With r2SCAN, we obtain for Pb substituting for Si in A15 Mo3Si (space group Pm-3n) (1 in 8) a lattice parameter a of 4.926 Å, an average nearest-neighbor distance at the 12-coordinate dopant site of 2.843 Å and a change in cell volume per atom of 2.213 %.